At the HISS+SOC level, CaB<sub>2</sub>Se<sub>4</sub> in Cccm, #66 (remark: doubtful) shows a hole effective mass (harmonic mean over directions) of 0.497 mₑ.
According to BLYP, RbTlI<sub>2</sub>O<sub>6</sub> in Pm, #6 has a hole effective mass (harmonic mean over directions) of 0.986 mₑ.
According to r²SCAN, Ag<sub>2</sub>MgSnS<sub>3</sub>Se in Cm, #8 has a hole effective mass (harmonic mean over directions) of 0.442 mₑ.
According to r²SCAN, CsZnGaF6 in P312 (remark: doubtful) has a hole effective mass (harmonic mean over directions) of 5.796 mₑ.
At the MVS level, Ca<sub>3</sub>MgAsSe<sub>2</sub>Cl in Immm, #71 shows a hole effective mass (harmonic mean over directions) of 0.706 mₑ.
According to HSE06, YSeF in P4/nmm, #129 (remark: doubtful) has a hole effective mass (harmonic mean over directions) of 0.520 mₑ.
At the r²SCAN level, Ag<sub>2</sub>CdGeTe<sub>4</sub> in I-4, #82 shows a hole effective mass (harmonic mean over directions) of 0.132 mₑ.
According to LDA, LaAlSb<sub>2</sub>S<sub>6</sub> in R3m, #160 has a hole effective mass (harmonic mean over directions) of 0.630 mₑ.
According to M11-L, CsKPdH<sub>2</sub> in I4mm, #107 has a hole effective mass (harmonic mean over directions) of 2.511 mₑ.
At the PBEsol level, ScGa<sub>3</sub>Al<sub>4</sub>N<sub>8</sub> in P3m1, #156 shows a hole effective mass (harmonic mean over directions) of 0.731 mₑ, a shear modulus (VRH average) of 90.82 GPa, an E<sub>VRH</sub> of 234.5 GPa, a C<sub>11</sub> of 335.4 GPa and a C<sub>12</sub> of 124.9 GPa.
According to rev-vdW-DF2, ZnAt<sub>2</sub> in I-42d, #122 has a hole effective mass (harmonic mean over directions) of 0.420 mₑ.
According to GAM, ScMg<sub>3</sub>AlO<sub>6</sub> in R3m, #160 has a hole effective mass (harmonic mean over directions) of 1.330 mₑ.
According to r²SCAN, CsRbScInO<sub>4</sub> in P2/m, #10 has a hole effective mass (harmonic mean over directions) of 1.230 mₑ.
At the r²SCAN level, SrPb<sub>2</sub>S<sub>3</sub> in P-3m1, #164 shows a hole effective mass (harmonic mean over directions) of 0.307 mₑ.
At the r2SCAN+D3(BJ) level, KNaLi<sub>2</sub>Se<sub>2</sub> in P4mm, #99 (remark: doubtful) shows a hole effective mass (harmonic mean over directions) of 0.791 mₑ.
At the LDA level, CaSnP2 in I-42d shows a hole effective mass (harmonic mean over directions) of 0.402 mₑ.
At the r²SCAN level, K2NaSbO4 in I-4 (remark: doubtful) shows a hole effective mass (harmonic mean over directions) of 7.725 mₑ.
At the vdW-DF2 level, Ruddlesden-Popper Rb<sub>3</sub>Cd<sub>2</sub>Cl<sub>7</sub> (remark: doubtful) shows a hole effective mass (harmonic mean over directions) of 2.162 mₑ.
According to WC, RbSnAs in R3m has a hole effective mass (harmonic mean over directions) of 0.216 mₑ.
According to PBEsol, Be<sub>2</sub>PN<sub>3</sub> in Cmc2<sub>1</sub>, #36 has a hole effective mass (harmonic mean over directions) of 0.967 mₑ, a shear modulus (VRH average) of 182.3 GPa, an E<sub>VRH</sub> of 431.0 GPa, a VRH Poisson's ratio of 0.182 and a longitudinal sound velocity v<sub>l</sub> (polycrystalline) of 12.05 km s⁻¹.
At the r²SCAN level, TlHBr in Immm, #71 (remark: doubtful) shows a hole effective mass (harmonic mean over directions) of 0.656 mₑ.
At the PBEsol level, Zn3AsBr3 in Pm shows a hole effective mass (harmonic mean over directions) of 0.274 mₑ, a shear modulus (VRH average) of 12.26 GPa, an E<sub>VRH</sub> of 31.49 GPa, a highest Γ-point phonon frequency of the simulation cell of 296.7 cm-1, a VRH Poisson's ratio of 0.284 and a longitudinal sound velocity v<sub>l</sub> (polycrystalline) of 3.006 km s⁻¹.
At the r2SCAN+rVV10 level, kesterite Ag<sub>2</sub>ZnSiSe<sub>4</sub> (remark: doubtful) shows a hole effective mass (harmonic mean over directions) of 0.425 mₑ.
According to LDA, Ag<sub>2</sub>HfBr<sub>6</sub> in P-31m, #162 (remark: doubtful) has a hole effective mass (harmonic mean over directions) of 0.922 mₑ.